Relaxed structures from a DFT study of Ti on Ge's site at the 30° Shockley partial in Ge (Fd-3m)

They can include metastable forms and reference structures, such as a clean host or a free molecule. Learned potentials proposed many of the starting structures, and made any amorphous part.

The defect in the dipole's cell (Ge575Ti), relaxed in r2SCAN:
576
Lattice="21.4749 -19.7064 0.976 20.3655 19.7064 -0.8394 0 0 16.0607" pbc="T T T"
Ge 12.514 9.42 -0.33
Ge 28.771 10.253 -0.286
Ge 17.225 6.144 -0.161
Ge 26.492 6.964 -0.193
Ge 26.471 9.414 -0.201
Ge 14.854 10.234 -0.212
Ge 14.88 12.704 -0.189
Ge 21.942 2.86 -0.052
Ge 17.279 3.686 -0.092
Ge 24.243 3.686 -0.081
Ge 24.187 6.14 -0.137
Ge 19.546 6.958 -0.133
Ge 19.526 9.416 -0.148
Ge 21.845 10.234 -0.146
Ge 21.853 12.693 -0.116
Ge 17.22 13.516 -0.123
Ge 24.168 13.514 -0.145
Ge 24.205 15.971 -0.078
Ge 17.282 15.977 -0.046
Ge 19.621 16.808 -0.023
Ge 19.748 -0.417 0.088
Ge 15.2 0.404 0.074
Ge 22.048 0.404 0.064
Ge 12.935 -0.43 0.154
Ge 12.97 -2.901 0.286
Ge 26.888 -2.865 0.281
Ge 29.324 -6.963 0.441
Ge 10.747 -6.302 0.457
Ge 10.741 -3.896 0.458
Ge 8.41 -7.022 0.581
Ge 31.675 -6.162 0.576
Ge 31.695 -3.695 0.558
Ge 6.142 -2.895 0.7
Ge 34.046 -2.853 0.889
Ge 6.204 -0.41 0.875
Ge 3.948 0.427 0.973
Ge 41.289 -0.426 1.104
Ge 39.003 0.416 1.159
Ge 4.231 2.885 1.201
Ge 34.243 -0.393 1.327
Ge 6.601 3.685 1.282
Ge 6.646 6.151 1.371
Ge 34.557 3.767 1.486
Ge 34.581 6.206 1.532
Ge 8.996 6.934 1.585
Ge 32.252 2.994 1.7
Ge 29.955 7.007 1.661
Ge 29.943 9.447 1.688
Ge 11.352 10.242 1.662
Ge 9.6 -0.654 1.792
Ge 11.435 2.809 1.755
Ge 13.755 3.669 1.834
Ge 13.712 6.135 1.752
Ge 27.661 6.161 1.804
Ge 16.041 6.957 1.831
Ge 16.03 9.421 1.81
Ge 25.312 10.229 1.816
Ge 25.313 12.678 1.843
Ge 18.458 2.862 1.94
Ge 25.411 2.867 1.93
Ge 20.769 3.681 1.944
Ge 27.7 3.709 1.861
Ge 20.712 6.137 1.884
Ge 23.025 6.956 1.871
Ge 23.001 9.41 1.858
Ge 18.359 10.236 1.856
Ge 18.376 12.698 1.887
Ge 20.702 13.517 1.902
Ge 30.067 -0.398 2.034
Ge 25.527 0.411 2.042
Ge 20.754 15.976 1.976
Ge 23.076 16.807 1.955
Ge 16.288 -0.42 2.135
Ge 23.236 -0.42 2.073
Ge 11.749 0.382 2.134
Ge 18.587 0.408 2.093
Ge 18.762 -16.818 2.185
Ge 21.085 -15.987 2.167
Ge 21.136 -13.528 2.245
Ge 21.067 -3.692 2.213
Ge 16.422 -2.876 2.227
Ge 23.379 -2.874 2.221
Ge 16.523 -12.688 2.301
Ge 23.462 -12.71 2.263
Ge 16.523 -10.238 2.329
Ge 23.478 -10.249 2.298
Ge 18.835 -9.42 2.291
Ge 25.808 -9.436 2.348
Ge 18.811 -6.966 2.28
Ge 25.796 -6.972 2.33
Ge 14.172 -6.166 2.345
Ge 21.124 -6.148 2.271
Ge 14.129 -3.711 2.291
Ge 28.081 -3.686 2.333
Ge 32.224 0.638 2.348
Ge 28.124 -6.152 2.417
Ge 9.582 -3.01 2.432
Ge 30.402 -2.827 2.429
Ge 30.492 -10.288 2.52
Ge 11.895 -9.461 2.451
Ge 11.881 -7.022 2.477
Ge 32.856 -6.988 2.609
Ge 7.254 -6.216 2.608
Ge 7.277 -3.778 2.653
Ge 35.197 -6.175 2.791
Ge 7.579 0.374 2.8
Ge 35.247 -3.706 2.875
Ge 37.612 -2.9 2.948
Ge 2.832 -0.426 2.972
Ge 0.548 0.416 3.03
Ge 37.888 -0.438 3.161
Ge 35.629 0.398 3.248
Ge 7.801 2.821 3.272
Ge 35.695 2.884 3.436
Ge 10.176 6.076 3.63
Ge 33.426 7.012 3.559
Ge 10.172 3.58 3.689
Ge 31.095 3.883 3.675
Ge 31.089 6.291 3.682
Ge 12.513 6.927 3.736
Ge 12.52 9.408 3.697
Ge 28.787 10.239 3.726
Ge 26.501 6.973 3.82
Ge 26.476 9.423 3.813
Ge 14.854 10.235 3.808
Ge 14.878 12.706 3.837
Ge 14.949 2.854 3.888
Ge 28.865 2.889 3.859
Ge 17.271 3.678 3.926
Ge 24.248 3.686 3.934
Ge 17.218 6.139 3.857
Ge 24.196 6.142 3.876
Ge 19.54 6.956 3.883
Ge 19.524 9.415 3.866
Ge 21.844 10.235 3.869
Ge 21.859 12.694 3.897
Ge 17.217 13.516 3.9
Ge 24.177 13.516 3.867
Ge 24.226 15.974 3.932
Ge 28.898 0.415 4.017
Ge 21.946 2.863 3.963
Ge 17.272 15.977 3.981
Ge 19.609 16.807 3.999
Ge 19.788 -0.415 4.095
Ge 26.633 -0.417 4.092
Ge 15.075 0.401 4.124
Ge 22.082 0.408 4.075
Ge 22.219 -16.818 4.166
Ge 17.633 -15.981 4.217
Ge 24.559 -15.988 4.193
Ge 17.594 -3.696 4.235
Ge 19.896 -2.87 4.209
Ge 12.768 -0.456 4.233
Ge 17.669 -13.524 4.288
Ge 24.618 -13.527 4.274
Ge 19.985 -12.703 4.262
Ge 26.958 -12.717 4.343
Ge 19.992 -10.244 4.295
Ge 15.366 -9.422 4.347
Ge 22.312 -9.427 4.301
Ge 15.345 -6.972 4.34
Ge 22.291 -6.969 4.289
Ge 24.613 -6.156 4.32
Ge 17.65 -6.15 4.289
Ge 24.558 -3.697 4.254
Ge 12.972 -2.903 4.308
Ge 26.872 -2.866 4.298
Ge 13.066 -10.264 4.427
Ge 26.984 -10.247 4.37
Ge 29.325 -9.436 4.496
Ge 29.334 -6.953 4.45
Ge 10.7 -6.173 4.481
Ge 10.683 -3.71 4.49
Ge 31.687 -3.606 4.498
Ge 8.406 -7.02 4.596
Ge 31.674 -6.102 4.555
Ge 6.185 -2.925 4.706
Ge 6.401 -0.459 4.822
Ge 34.079 -2.86 4.877
Ge 4.099 0.407 4.936
Ge 32.31 0.636 4.919
Ge 34.451 -0.423 5.235
Ge 41.232 -0.426 5.161
Ge 38.949 0.416 5.227
Ge 4.255 2.877 5.204
Ge 6.616 3.678 5.277
Ge 6.657 6.148 5.375
Ge 34.586 3.778 5.465
Ge 34.591 6.215 5.54
Ge 32.29 2.993 5.582
Ge 9.002 6.937 5.595
Ge 29.948 7.024 5.726
Ge 29.94 9.459 5.73
Ge 11.346 10.269 5.667
Ge 11.404 2.791 5.786
Ge 13.703 6.12 5.776
Ge 27.658 6.161 5.822
Ge 16.034 6.948 5.849
Ge 16.028 9.414 5.826
Ge 25.31 10.23 5.831
Ge 30.269 -0.368 5.931
Ge 13.738 3.649 5.858
Ge 27.701 3.707 5.862
Ge 20.714 6.138 5.897
Ge 23.026 6.956 5.883
Ge 23 9.41 5.872
Ge 18.359 10.23 5.872
Ge 18.381 12.692 5.901
Ge 25.306 12.677 5.864
Ge 20.707 13.516 5.915
Ge 18.462 2.863 5.953
Ge 25.41 2.869 5.95
Ge 20.771 3.682 5.958
Ge 20.763 15.975 5.984
Ge 23.088 16.808 5.962
Ge 16.324 -0.421 6.104
Ge 23.22 -0.418 6.115
Ge 18.613 0.409 6.08
Ge 25.507 0.413 6.091
Ge 18.755 -16.816 6.208
Ge 21.079 -15.984 6.19
Ge 21.065 -3.691 6.232
Ge 16.427 -2.877 6.234
Ge 23.375 -2.873 6.239
Ge 21.133 -13.524 6.263
Ge 16.531 -12.682 6.31
Ge 23.46 -12.702 6.282
Ge 16.526 -10.233 6.344
Ge 23.481 -10.24 6.313
Ge 18.837 -9.417 6.308
Ge 18.811 -6.964 6.3
Ge 25.806 -6.959 6.343
Ge 21.123 -6.147 6.29
Ge 14.136 -3.713 6.313
Ge 28.103 -3.662 6.342
Ge 11.575 0.355 6.258
Ge 11.896 -9.462 6.438
Ge 25.812 -9.426 6.365
Ge 11.886 -7.025 6.44
Ge 14.178 -6.167 6.353
Ge 28.139 -6.134 6.425
Ge 30.437 -2.802 6.42
Ge 30.494 -10.283 6.533
Ge 32.838 -6.95 6.608
Ge 7.247 -6.223 6.63
Ge 9.549 -2.999 6.581
Ge 7.254 -3.787 6.702
Ge 35.185 -6.162 6.811
Ge 35.229 -3.692 6.903
Ge 2.902 -0.424 6.93
Ge 7.392 0.412 6.925
Ge 37.59 -2.888 6.971
Ge 0.618 0.418 6.999
Ge 37.762 -0.419 7.22
Ge 9.529 -0.648 7.257
Ge 35.47 0.453 7.32
Ge 7.764 2.846 7.306
Ge 35.66 2.92 7.459
Ge 10.167 6.084 7.648
Ge 33.432 7.016 7.571
Ge 10.154 3.59 7.71
Ge 31.149 3.718 7.662
Ge 31.135 6.176 7.682
Ge 12.505 6.94 7.75
Ge 12.513 9.426 7.705
Ge 28.77 10.256 7.744
Ge 26.489 6.971 7.832
Ge 26.47 9.418 7.827
Ge 14.854 10.235 7.82
Ge 14.88 12.705 7.844
Ge 29.067 0.448 7.941
Ge 14.966 2.851 7.901
Ge 28.866 2.897 7.863
Ge 17.279 3.686 7.94
Ge 24.242 3.687 7.949
Ge 17.225 6.144 7.872
Ge 24.187 6.141 7.893
Ge 19.546 6.958 7.899
Ge 19.526 9.417 7.884
Ge 21.846 10.235 7.885
Ge 21.853 12.693 7.916
Ge 17.22 13.516 7.908
Ge 24.168 13.514 7.887
Ge 21.941 2.861 7.979
Ge 17.282 15.978 7.984
Ge 24.205 15.971 7.954
Ge 19.623 16.808 8.007
Ge 19.748 -0.416 8.123
Ge 26.761 -0.408 8.066
Ge 15.199 0.403 8.107
Ge 22.047 0.406 8.102
Ge 22.235 -16.817 8.174
Ge 17.618 -15.98 8.237
Ge 24.573 -15.989 8.197
Ge 19.891 -2.871 8.227
Ge 12.934 -0.43 8.185
Ge 17.663 -13.521 8.305
Ge 24.626 -13.527 8.282
Ge 19.981 -12.701 8.28
Ge 19.995 -10.242 8.311
Ge 22.315 -9.423 8.317
Ge 22.299 -6.964 8.303
Ge 17.641 -6.147 8.306
Ge 24.622 -6.147 8.333
Ge 17.588 -3.692 8.253
Ge 24.57 -3.686 8.266
Ge 12.97 -2.901 8.317
Ge 26.892 -2.86 8.309
Ge 26.966 -12.722 8.353
Ge 13.051 -10.243 8.442
Ge 26.988 -10.249 8.383
Ge 15.361 -9.426 8.363
Ge 15.335 -6.975 8.358
Ge 29.325 -9.431 8.509
Ge 29.33 -6.946 8.466
Ge 10.747 -6.302 8.488
Ge 10.741 -3.896 8.488
Ge 31.671 -3.587 8.52
Ge 8.41 -7.02 8.611
Ge 31.665 -6.086 8.573
Ge 6.142 -2.895 8.731
Ge 34.048 -2.834 8.905
Ge 6.202 -0.41 8.907
Ge 3.946 0.428 9.004
Ge 41.304 -0.426 9.132
Ge 39.023 0.418 9.185
Ge 4.232 2.887 9.232
Ge 34.297 -0.382 9.327
Ge 6.602 3.687 9.313
Ge 6.647 6.155 9.401
Ge 34.571 3.781 9.51
Ge 34.589 6.217 9.559
Ge 8.997 6.94 9.614
Ge 32.261 3.035 9.712
Ge 29.957 7.016 9.693
Ge 29.943 9.453 9.72
Ge 11.344 10.277 9.684
Ge 9.599 -0.654 9.824
Ge 11.435 2.809 9.786
Ge 13.713 6.136 9.782
Ge 27.662 6.171 9.826
Ge 16.029 9.423 9.841
Ge 25.314 10.228 9.848
Ge 13.755 3.67 9.866
Ge 27.7 3.723 9.869
Ge 20.713 6.137 9.915
Ge 16.041 6.958 9.862
Ge 23.026 6.956 9.902
Ge 23.002 9.41 9.889
Ge 18.358 10.237 9.887
Ge 18.374 12.699 9.919
Ge 25.314 12.678 9.874
Ge 20.701 13.518 9.933
Ge 30.099 -0.368 10.033
Ge 18.459 2.862 9.972
Ge 25.417 2.869 9.955
Ge 20.771 3.681 9.976
Ge 20.753 15.977 10.008
Ge 23.075 16.807 9.987
Ge 23.261 -0.415 10.101
Ge 18.587 0.408 10.126
Ge 25.564 0.414 10.061
Ge 18.766 -16.815 10.215
Ge 21.088 -15.985 10.198
Ge 21.074 -3.687 10.245
Ge 16.288 -0.421 10.168
Ge 11.748 0.382 10.165
Ge 21.138 -13.525 10.275
Ge 16.53 -12.68 10.33
Ge 23.465 -12.707 10.294
Ge 23.482 -10.244 10.328
Ge 18.839 -9.415 10.321
Ge 18.815 -6.962 10.31
Ge 21.129 -6.144 10.301
Ge 14.129 -3.711 10.322
Ge 16.422 -2.876 10.258
Ge 23.388 -2.869 10.254
Ge 32.275 0.669 10.269
Ge 16.528 -10.232 10.359
Ge 25.811 -9.429 10.378
Ge 25.801 -6.964 10.359
Ge 14.173 -6.165 10.376
Ge 28.13 -6.139 10.444
Ge 28.092 -3.671 10.362
Ge 30.492 -10.278 10.548
Ge 11.897 -9.458 10.482
Ge 11.882 -7.02 10.508
Ge 9.582 -3.011 10.463
Ge 30.409 -2.797 10.451
Ge 32.839 -6.936 10.622
Ge 7.255 -6.217 10.64
Ge 7.277 -3.778 10.684
Ge 35.192 -6.161 10.817
Ge 7.577 0.374 10.831
Ge 35.237 -3.694 10.902
Ge 37.61 -2.896 10.976
Ge 2.831 -0.426 11.006
Ge 0.547 0.417 11.065
Ge 37.91 -0.439 11.184
Ge 35.66 0.405 11.261
Ge 7.801 2.822 11.302
Ge 35.697 2.888 11.465
Ge 33.432 7.014 11.589
Ge 10.172 3.583 11.718
Ge 31.099 3.889 11.704
Ge 10.176 6.079 11.658
Ge 31.096 6.294 11.711
Ge 12.515 9.422 11.716
Ge 12.511 6.937 11.761
Ge 26.478 9.419 11.844
Ge 14.851 10.241 11.836
Ge 28.788 10.237 11.76
Ge 14.95 2.853 11.917
Ge 28.856 2.932 11.87
Ge 17.218 6.139 11.887
Ge 24.199 6.14 11.906
Ge 19.541 6.956 11.914
Ge 26.504 6.968 11.85
Ge 19.525 9.415 11.897
Ge 21.845 10.235 11.899
Ge 14.871 12.714 11.864
Ge 21.859 12.694 11.928
Ge 17.212 13.518 11.93
Ge 24.178 13.515 11.899
Ge 28.973 0.481 12.04
Ge 21.951 2.862 11.992
Ge 17.272 3.678 11.957
Ge 24.254 3.684 11.963
Ge 17.266 15.98 12.011
Ge 24.226 15.974 11.963
Ge 19.604 16.808 12.03
Ge 19.796 -0.414 12.123
Ge 26.694 -0.393 12.115
Ge 22.095 0.408 12.101
Ge 22.219 -16.817 12.198
Ge 17.633 -15.978 12.247
Ge 24.559 -15.987 12.224
Ge 19.899 -2.869 12.239
Ge 15.074 0.401 12.154
Ge 17.671 -13.521 12.318
Ge 24.619 -13.526 12.305
Ge 19.987 -12.7 12.293
Ge 19.994 -10.241 12.326
Ge 22.315 -9.423 12.332
Ge 22.296 -6.964 12.319
Ge 17.652 -6.148 12.319
Ge 17.596 -3.695 12.265
Ge 24.574 -3.687 12.287
Ge 12.972 -2.904 12.339
Ge 26.893 -2.85 12.333
Ge 12.767 -0.456 12.263
Ge 26.959 -12.715 12.373
Ge 26.986 -10.244 12.4
Ge 15.368 -9.42 12.377
Ge 15.346 -6.971 12.371
Ge 24.619 -6.149 12.351
Ge 13.069 -10.262 12.458
Ge 29.326 -9.431 12.526
Ge 29.332 -6.946 12.479
Ge 10.7 -6.173 12.512
Ge 10.684 -3.71 12.521
Ge 8.407 -7.022 12.629
Ge 31.662 -6.071 12.589
Ge 31.672 -3.553 12.564
Ge 6.185 -2.925 12.737
Ge 32.308 0.622 12.789
Ge 34.08 -2.839 12.907
Ge 6.4 -0.459 12.853
Ge 4.098 0.407 12.969
Ge 34.456 -0.4 13.236
Ge 41.225 -0.426 13.197
Ge 4.254 2.876 13.235
Ge 38.938 0.415 13.266
Ge 6.615 3.678 13.307
Ge 6.656 6.148 13.405
Ge 34.578 3.769 13.499
Ge 32.285 2.958 13.6
Ge 34.587 6.208 13.572
Ge 9.002 6.937 13.624
Ge 11.345 10.27 13.692
Ge 11.404 2.792 13.815
Ge 13.701 6.123 13.801
Ge 29.953 7.014 13.76
Ge 29.943 9.452 13.763
Ge 13.737 3.651 13.885
Ge 27.704 3.703 13.902
Ge 20.715 6.137 13.927
Ge 27.66 6.157 13.856
Ge 16.033 6.95 13.877
Ge 23.028 6.955 13.912
Ge 16.027 9.416 13.853
Ge 23.001 9.409 13.902
Ge 18.358 10.231 13.901
Ge 25.312 10.225 13.862
Ge 18.379 12.693 13.93
Ge 25.307 12.674 13.894
Ge 20.706 13.516 13.944
Ti 30.348 -0.431 13.985
Ge 18.464 2.863 13.983
Ge 25.413 2.866 13.981
Ge 20.774 3.681 13.987
Ge 20.761 15.975 14.014
Ge 23.086 16.808 13.992
Ge 16.325 -0.422 14.131
Ge 23.235 -0.418 14.14
Ge 18.615 0.409 14.106
Ge 25.528 0.41 14.114
Ge 18.75 -16.817 14.239
Ge 21.076 -15.986 14.221
Ge 21.131 -13.526 14.294
Ge 16.529 -12.686 14.34
Ge 23.457 -12.705 14.312
Ge 23.478 -10.244 14.344
Ge 18.837 -9.419 14.339
Ge 18.811 -6.964 14.33
Ge 21.124 -6.147 14.32
Ge 14.136 -3.714 14.343
Ge 21.068 -3.691 14.261
Ge 16.427 -2.877 14.263
Ge 23.379 -2.872 14.269
Ge 11.575 0.356 14.287
Ge 16.525 -10.236 14.374
Ge 25.809 -9.432 14.396
Ge 25.799 -6.967 14.375
Ge 14.178 -6.168 14.383
Ge 28.113 -3.678 14.381
Ge 11.896 -9.464 14.469
Ge 11.886 -7.027 14.471
Ge 28.131 -6.15 14.458
Ge 30.493 -10.283 14.562
Ge 32.835 -6.948 14.634
Ge 9.549 -3 14.612
Ge 30.467 -2.873 14.607
Ge 7.247 -6.223 14.661
Ge 7.254 -3.787 14.732
Ge 35.181 -6.157 14.842
Ge 35.224 -3.686 14.931
Ge 37.584 -2.887 15.004
Ge 2.898 -0.424 14.962
Ge 0.612 0.416 15.033
Ge 7.393 0.412 14.955
Ge 9.53 -0.648 15.287
Ge 37.73 -0.416 15.256
Ge 7.764 2.845 15.336
Ge 35.423 0.45 15.363
Ge 35.651 2.915 15.496
Ge 33.428 7.007 15.603
Ge 10.154 3.589 15.74
Ge 31.145 3.681 15.699
Ge 10.167 6.083 15.678
Ge 31.136 6.15 15.716
Ge 12.506 6.937 15.776
Ge 14.965 2.853 15.929
Ge 28.854 2.878 15.914
Ge 29.032 0.42 15.996
Ge 26.731 -0.41 16.125
Ge 22.232 -16.818 16.205
Ge 24.571 -15.991 16.228
Ge 17.611 -15.984 16.269
Ge 17.659 -13.525 16.337
Ge 24.623 -13.531 16.313
Ge 19.978 -12.705 16.31
Ge 19.992 -10.246 16.342
Ge 22.312 -9.427 16.348
Ge 22.296 -6.967 16.334
Ge 17.639 -6.15 16.336
Ge 17.587 -3.693 16.282
Ge 24.567 -3.691 16.297
Ge 19.89 -2.872 16.255
Ge 26.963 -12.728 16.383
Ge 26.983 -10.258 16.415
Ge 15.359 -9.43 16.393
Ge 15.333 -6.979 16.388
Ge 24.618 -6.151 16.365
Ge 13.048 -10.25 16.473
Ge 29.32 -9.445 16.542
